formula & space group & case & theory & remark & result \\
\hline
Zn,W-codoped polar orthorhombic ZrO$_{2}$ (Pca2₁) with 3.12% Zn and 3.12% W on the cation sites & - & stress-free, one quasi-random Zr30ZnWO64 cell, uniform polarization reversal with the polar and spacer layers swapping roles & r2SCAN & not checked against measurements & E$_{reversed}$ − E$_{initial}$ (dopants fixed in place) -1.3 meV per formula unit; P$_{sp}$ (half the switching charge along c) 49.7 μC/cm2 \\
NbAl3 & I4/mmm & dissolved Ru, rich limits set by the pure elements or spontaneous vacancies, ignoring other compounds & RPBE on r2SCAN geometries & the same calculation in r2SCAN missed its lab check; this route is in doubt & Nb-rich equilibrium activation enthalpy of diffusion via V_Al, with its most stable site as the zero of energy 2.64 eV; equilibrium activation energy Q for diffusion via Al vacancies in the Al-rich limit, measured from its lowest-energy site 5.38 eV \\
diamond-cubic Ge & Fd-3m & vacancy of Ge next to interstitial F, at the measured lattice, charge -1, C1 but nearly Cs symmetry & RPBE & the ground state's spin is unsure; another spin is lower in r2SCAN & defect bond length d_F-Ge from a single-k-point calculation in the 64-site supercell 1.840 Å \\
amorphous In2O3 & - & In atom (bonded to 5 O; 4.00 Å from the defect) at interstitial H (charge -1; as a hydroxyl; nearest metals In at 2.6 Å, In at 2.7 Å, In at 2.7 Å, In at 2.7 Å and In at 2.9 Å) & LAK on r2SCAN geometries & such values missed their lab check, which had only other elements; a learned potential made the glass; it may ionize in a larger cell; metals trap two of the electrons, and in HSE06 such forms are almost never as stable as charge +1 & ¹¹⁵In nuclear quadrupole coupling constant (C_Q) -116 MHz \\
antiparallel bilayer of MgCl$_{2}$ on ZrS$_{2}$ halfway between AbC AcB and AbC BaC stacking & - & sites lettered from the bottom, anions in capitals, strained to a common lattice & r2SCAN+rVV10 & not checked against measurements & total energy relative to the AbC AcB stacking 14.39 meV per unit cell; van der Waals gap (distance between facing atomic planes) 3.207 Å; Δφ (electrostatic potential in vacuum, above minus below) 81.7 mV \\
interstitial H near the interface of amorphous Al2O3 on SnO(001) & - & 5.3 Å into the SnO from interface 2, bonded to 1 O at charge +1, bonded to 2 Sn at charge -1, Fermi level at the VBM of SnO, against H2 molecules & HISS & one site in one model; not checked against measurements & E$_{f}$ (q = +1) 0.82 eV; E$_{f}$ (q = 0) 1.77 eV; E$_{f}$ (q = -1) 1.94 eV \\
reaction Ru(CH2CHCH2)2(cod)* → Ru(cyclo[CCH2CH2CHCHCH2CH2CH])(CH2CHCH2)2* + H* on Ru(0001) precovered with 1.9 CH2CHCH2 per nm² & - & 1.59 nm² cell, cod: 1,5-cyclooctadiene & rev-vdW-DF2 & the barrier may be too high, as the path starts above the reactants' lowest state & length of the breaking C-H bond in the transition state 1.34 Å; imaginary frequency of the transition state (magnitude, rigid slab) 331 cm⁻¹; Bader charge on the adsorbate in the transition state (net) -0.42 e; ZPE correction to E$_{a}$,fwd -0.20 eV \\
amorphous HfO2 with 6.7 F per nm² & - & surface Hf atom (bonded to 5 O and F, and to Cl of the adsorbate; 3.3 Å below the adsorbate-free surface's top heavy atom) beside intact adsorbed BCl3, coverage 0.84 per nm² & r2SCAN on r2SCAN+rVV10 geometries & one small patch, and a learned potential made the glass; the surface is metastable, as it has a lower form & Bader charge on Hf in the ground state 2.63 e; final-state partial charge on Hf from Bader analysis, including the charge of the core hole 2.75 e \\
a-In–Ga–Zn–O with cation ratio In:Ga:Zn = 1:4:1 & - & O atom (neighbours Ga at 1.89 Å (which has 4 O), Ga at 1.96 Å (4 O), Ga at 1.98 Å (4 O), Zn at 2.19 Å (4 O); 3.83 Å from the defect) at an O vacancy (charge +2; the missing O was bonded to 3 Ga; nearest metals Ga at 2.4 Å, Ga at 2.8 Å, Ga at 2.9 Å, Ga at 3.2 Å and Ga at 3.3 Å) & r2SCAN & not checked against measurements; a learned potential made the glass; includes a lasting rearrangement of the glass; without the cell's charged background, about 0.2 eV higher per unit of positive charge; with the core hole its sign may differ & initial-state ΔBE(O 1s) vs. the O mean in the defect-free film 1.32 eV; O 1s binding energy shift without final-state effects, relative to the same atom in the absence of the defect 0.70 eV \\
the reaction SiCl4* → SiCl3* + Cl* on Ni/Si-terminated NiSi(111) precovered with 1.9 acac per nm² & - & 1.54 nm² cell, acac: acetylacetonate & harmonic transition-state theory on RPBE//rev-vdW-DF2 & the barrier may be too low, as DFT didn't follow the whole path; may be too fast, as any rise to the separated fragments isn't counted; the reactant is unbound in this method, so this means little & log10 k$_{f}$(200 °C) in s⁻¹ 4.6; log10 k$_{f}$(300 °C) in s⁻¹ 6.2; log10 k$_{f}$(400 °C) in s⁻¹ 7.3 \\
bare Mo(110) & - & C atom (bonded to 3 H and F) of intact adsorbed CH3F, coverage 0.89 per nm² & r2SCAN ΔSCF on r2SCAN+rVV10 geometries & its lab check passed, but had no case like this & binding energy of the C 1s photoemission line (zero at the Fermi level, calibrated using one measured line) 287.09 eV \\
Si–H bond cleavage by water, assisted by aqueous NH$_{3}$, in Si(SiH$_{3}$)$_{2}$(OH)-H (a cluster model of Si) & - & 3 further explicit waters, etchant at 1 mol/L, associative path & r2SCAN-D4/SMD//B3LYP-D4 & this method missed its lab check; the change with temperature is unreliable; rough, as its top isn't a saddle & log10 of the Eyring rate constant per bond (s⁻¹) at 80 °C and 1 M etchant 2.5 \\
MoSi$_{2}$ (C11b) (211) twin boundary with Ta on Si sites & - & one solute atom per 0.85 nm² & PBEsol & not checked against measurements & solute-induced change in the work of separation per solute atom in the Rice-Wang model, solute staying where cleavage leaves it (negative = embrittling) 1.28 eV \\
diffusion of the pair of substitutional Ta and a vacancy on Al sites along the Σ5 (210)[001] symmetric tilt grain boundary in L12 Al3Sc & - & - & RPBE & not checked against measurements & migration barrier along [001] 0.89 eV; migration barrier along [1-20] 1.49 eV; lowest-direction migration energy relative to bulk -0.63 eV; migration barrier in the easiest direction minus the bulk's, plus the segregation energy -1.76 eV \\
corundum (Al$_{2}$O$_{3}$) & - & Ga$_{\mathrm{Al}}$–H$_{\mathrm{i}}$ center, charge 0, spin 1/2, about C3 symmetry, nucleus: Al with 6 O at 1.85 to 1.98 Å, 3.67 Å from the atom with the most spin, mean of 3 alike, the lower in isotropic coupling's size of 2 such & r2SCAN on HSE06 geometries & this charge is never the stable one; the isotropic part lacks core polarization & a$_{iso}$(²⁷Al) 2.38 MHz; axial part b of the aluminum-27 hyperfine interaction (A∥ = A$_{iso}$ + 2b) 0.57 MHz \\
GeO$_{2}$(110) (rutile) with a fluorinated surface of 5.6 terminal and 5.6 bridging F per square nanometre & - & etch step *GeF + HCl(g) → *GeF-Cl + H (on 1 O) (HCl splitting its H-Cl bond), 1.07 nm² cell & HSE06-D3(BJ)//r2SCAN+rVV10 & not checked against measurements; sensitive to the slab's thickness & reactant adsorption energy (negative if bound) -0.27 eV \\
reactant complex of the gas-phase ligand exchange MoCp2Cl2 + AlCl3 → MoCpCl3 + AlCpCl2 & - & singlet & ωB97X-D3(BJ) & spin-contaminated & Mo-C bond length (bond that breaks during the reaction) 2.23 Å; Mayer bond index of the Mo-C bond that the reaction cleaves 2.69; Al-Cl bond length (bond that breaks during the reaction) 2.13 Å; Mayer bond index of the Al-Cl bond that the reaction cleaves 1.03; r_Mo–Cl (bond formed during the reaction) 4.12 Å; Mo-Cl MBO (bond formed on reaction) 0.00 \\
crystalline BAs (F-43m) containing 6.25 Te_As impurities per hundred As sites (2.3×10²¹ cm⁻³) & - & periodic array of neutral dopants, at the undoped r2SCAN lattice, no spin-orbit coupling & r2SCAN & not checked against measurements & rms electron–impurity matrix element times supercell volume at momentum transfer 1.31 Å⁻¹, 0.22 eV from the band edge 8 eV Å³ \\
wurtzite AlN & P6$_{3}$mc & Mg$_{\mathrm{Al}}$–Y$_{\mathrm{Al}}$ center, charge +1, spin 1, about C1 symmetry, nucleus: Al with 4 N at 1.86 to 1.94 Å, 4.69 Å from the atom with the most spin & HSE06 & the isotropic part lacks core polarization & a$_{iso}$(²⁷Al) -13.0 MHz; axial part b of the aluminum-27 hyperfine interaction (A∥ = A$_{iso}$ + 2b) 0.93 MHz \\
AlRh & Pm-3m & Au$_{\mathrm{Rh}}$ defect, rich limits set by the pure elements or spontaneous vacancies, ignoring other compounds & RPBE on r2SCAN geometries & not checked against measurements & solution energy of Au under Rh-rich conditions, relative to bulk Au 2.07 eV; solution energy of Au under Al-rich conditions, relative to bulk Au 0.48 eV \\
substitutional P on the Ge site near the Ge(001) surface covered with GeO$_{2}$ & - & 3.6 Å into the Ge from interface 1 & HISS & one site in one model; shallow levels aren't counted & equilibrium trap charge state with E$_{F}$ at E$_{v}$ of Ge 1 e; equilibrium charge state at E$_{F}$ = E$_{C}$ in Ge -1 e \\
bare Pt(111) & - & ordered monolayer of the sulfonic acid C8H18O3S (R-SO3H → RSO3* + ½ H2, R = octyl) & r2SCAN+rVV10 on rev-vdW-DF2 geometries & this kind of calculation missed its lab check; at one density or more, includes a rearrangement of the surface & most stable coverage by energy per molecule (among 3.75, 4.28 and 5) 4.28 molecules/nm² \\
Mo$_{2}$N & I4$_{1}$/amd & Pd$_{\mathrm{i}}$ defect & r2SCAN & - & q$_{Bader}$(Pd) -0.75 e; local magnetic moment on Pd 0 Bohr magnetons; Ω$_{rel}$ 19.7 Å³; nearest Pd–Mo separation 2.35 Å; nearest Pd–N separation 2.80 Å \\
clean ZrN(100) & - & ordered monolayer of the phosphonic acid C6H7O3P (R-PO(OH)2 → RPO3H* + ½ H2, R = phenyl), 3.82 molecules per nm², 2 per cell & BEEF-vdW on rev-vdW-DF2 geometries & this kind of calculation missed its lab check; such changes were mostly too negative & change in work function after coating (Δφ) 0.08 eV \\
a-In–Ga–Zn–O with cation ratio In:Ga:Zn = 1:3:6 & - & nearest metal to an H on metal at an O vacancy holding one H (charge +1) & HSE06 on r2SCAN geometries & such values missed their lab check; a learned potential made the glass; some sites include a lasting rearrangement of the glass & ⁶⁷Zn nuclear quadrupole coupling constant C_Q (mean absolute value, 9 sites with Zn in that position) 25.5 MHz; ⁶⁷Zn C_Q magnitude (min of 9 Zn sites) 14.3 MHz; upper end of the range of ⁶⁷Zn C_Q magnitudes across 9 sites occupied by zinc 59.3 MHz; ⁶⁷Zn C_Q magnitude std. dev. (1σ, 9 Zn sites) 14.0 MHz; ⁷¹Ga nuclear quadrupole coupling constant C_Q (mean absolute value, 13 sites with Ga in that position) 16.7 MHz; lowest absolute value of e²qQ/h (C_Q) for ⁷¹Ga among 13 such sites occupied by gallium 8.0 MHz \\
Si(001)-2×1 with adsorbed H on all spectator sites & - & band of the umbrella of GeH3 bonded to Ge (mixed with the umbrella of GeH3 bonded to Si; one mode per cell) at the reacting site after the step Ge2H6(g) → GeH3* + GeH3* (at the two atoms of one dimer (bare Si and bare Ge)), 2.4 nm² cell & rev-vdW-DF2 & the product may have lower forms & harm. freq. 735 cm⁻¹ \\
clean GaN(10-10) slab & - & band of the Ga-N stretch of N bonded to three Ga and Hf (one mode per cell) at the reacting site after the step Hf(NMe2)4 → Hf(NMe2)3* + NMe2*, 1.0 nm² cell & rev-vdW-DF2 & not checked against measurements; the product may have lower forms & infrared intensity per cell for polarization perpendicular to the surface 39 km/mol \\
interstitial Ti inside the layer in free-standing monolayer TiS3 & - & - & rev-vdW-DF2 & - & most stable charge state for E$_{F}$ at midgap 1 e \\
orthorhombic Hf0.5Zr0.5O2 between W(001) electrodes with 6.0 more O per nm² & - & O atom (bonded to 2 Hf at 2.12 to 2.23 Å and 2 Zr at 2.20 to 2.33 Å; 3.2 Å from the defect's centre; 4.0 Å into the orthorhombic Hf0.5Zr0.5O2 from the electrode's outer plane that the polarization points towards) at interstitial O (1.9 Å into the orthorhombic Hf0.5Zr0.5O2 from the electrode's outer plane that the polarization points towards) in a stack & LAK ΔSCF on r2SCAN geometries & atoms' shifts narrowly missed their lab check; one small model of the interface; the stack has a lower, rebuilt form; includes a wider rearrangement of the stack; the oxide's binding energies are probably too high & O 1s CEBE (zero at E$_{F}$, scale calibrated to one measured line) 530.56 eV \\
alpha-quartz SiO2 & P3221 & Hf on Si's site next to Sn on Si's site, charge -1, spin 1/2, about C1 symmetry, nucleus: Sn with 4 O at 1.99 to 2.06 Å, part of the defect and with the most spin & r2SCAN on HSE06 geometries & a lower, rearranged state exists & net spin within the atom's Voronoi cell 0.454 electrons \\
reaction Al(iPr-amd)I2* → Al(iPr-amd)I* + I* on Al/Cu-terminated η2-CuAl(001) (axes b < c < a) & - & iPr-amd: N,N'-diisopropylacetamidinate & harmonic transition-state theory on optB88-vdW//rev-vdW-DF2 & the same calculation in rev-vdW-DF2 missed its lab check on barriers; no saddle, as the path falls straight to the products & log10 k$_{f}$(200 °C) in s⁻¹ 12.4; log10 k$_{f}$(300 °C) in s⁻¹ 12.4; log10 k$_{f}$(400 °C) in s⁻¹ 12.4; log10 k$_{b}$ (s⁻¹ per site, unit coverages) at 300 °C 8.6; log10 of the probability of reaction per surface impingement from the gas at 300 °C 0.0 \\
wurtzite ZnO & P63mc & Os on Zn's site, net spin 2 μB at charge +2 and 3 μB at charge +1, in a metastable form at charge +2 & HISS & the spin is unsure & mass-weighted displacement ΔQ between charge states +2 and +1 4.28 amu^½ Å; ΔR$_{max}$ between charge states +2 and +1 0.23 Å \\